Calculated properties

LaRh2GaGe in I4mm | r2SCAN meta-GGA | compression modulus: 119 GPa
Y6Ge3AsS2 in C2/m | r2SCAN meta-GGA | compression modulus: 76 GPa
bismuth oxide Bi25O38 in P1 | r2SCAN meta-GGA | compression modulus: 41 GPa
CaRhPN in P4/nmm | r2SCAN meta-GGA | compression modulus: 144 GPa
strontium copper fluoride Sr2CuF6 in Cmce | r2SCAN meta-GGA | compression modulus: 73 GPa
Mg-Au-Al compound MgAu2Al in P6_3/mmc | r2SCAN meta-GGA | compression modulus: 112 GPa
potassium aluminium tetrafluoride in P4/mmm | r2SCAN meta-GGA | compression modulus: 67 GPa
thulium copper sulfide TmCuS2 in Pnma | r2SCAN meta-GGA | compression modulus: 81 GPa
V-Co-Zn compound VCo3Zn2 in Cmmm | r2SCAN meta-GGA | compression modulus: 165 GPa
magnesium silver antimonide MgAg6Sb in P4/mmm | r2SCAN meta-GGA | compression modulus: 87 GPa
Sr2ScPt4Al3 in P-4m2 | r2SCAN meta-GGA | compression modulus: 97 GPa
Tm-Pt-Al compound TmPtAl in Pnma | r2SCAN meta-GGA | compression modulus: 129 GPa
zinc aluminum germanide Zn3Al12Ge in P4/mmm | r2SCAN meta-GGA | compression modulus: 87 GPa
Y-Cu-In compound Y5CuIn4 in P4/mmm | r2SCAN meta-GGA | compression modulus: 64 GPa
barium rhodium fluoride BaRh2F12 in P-1 | r2SCAN+rVV10 | compression modulus: 29 GPa
SrY3V4O16 in P-4m2 | r2SCAN meta-GGA | compression modulus: 121 GPa
copper niobium oxide CuNb3O8 in P2_1/c | r2SCAN meta-GGA | compression modulus: 141 GPa
ordered Ta0.25Nb0.75W in Pmmm | r2SCAN meta-GGA | compression modulus: 245 GPa
TiNi4P2 in P42/mnm | r2SCAN meta-GGA | compression modulus: 208 GPa
strontium tin oxide Sr4SnO6 in R-3c | r2SCAN meta-GGA | compression modulus: 98 GPa
Ba-Ag-Au compound Ba5AgAu2 in I4/mcm | r2SCAN meta-GGA | compression modulus: 20 GPa
CH6MnN10 in P21/c | r2SCAN+rVV10 | compression modulus: 20 GPa
indium niobium sulfide InNb3S6 in P6_3/mcm | r2SCAN meta-GGA | compression modulus: 45 GPa
barium zinc gallium silicide BaZnGa2Si in Imm2 | r2SCAN meta-GGA | compression modulus: 60 GPa